First-principles data

With r2SCAN+rVV10, we obtain for the (203) face of Bi2Mg5Te2 (P42/nmc, no. 137) a surface energy of 0.57 J/m2.

Calculations on the (0001) face of GaYTe (P-3m1, no. 164) with r2SCAN+rVV10 yield a surface energy of 0.16 J/m2.

Calculations on the (110) face of Mg3Zn16AlO21H20F19 (P1, no. 1) with r2SCAN meta-GGA yield a surface energy of 0.70 J/m2.

With r2SCAN meta-GGA, we obtain for the (331) surface of YZrRh2 (Fm-3m) a surface energy of 1.40 J/m2.

With r2SCAN meta-GGA, we obtain for the (130) face of WAl2O6 (Pbcn, no. 60) a surface energy of 1.18 J/m2.

With r2SCAN meta-GGA, we obtain for the (001) face of WBa4O7 (P21, no. 4) a surface energy of 0.56 J/m2.

Calculations on the (001) face of V2TeO7 (P212121, no. 19) with r2SCAN meta-GGA yield a surface energy of 0.25 J/m2.

Calculations on the (013) face of NiHfP (Pnma, no. 62) (NSP calculation) with r2SCAN meta-GGA yield a surface energy of 1.90 J/m2.